Computed values

When a Li–C defect pair (Li_Al–C_N) in AlN (charge -1, atom: Al with 3 N at 1.87 to 1.93 Å and 1 C at 1.93 Å, 1.9 Å from the defect) is calculated with r²SCAN, the Bader charge of Al (ground state) is 2.37 e and the change in the Bader charge of Al (from the perfect crystal) is -0.03 e.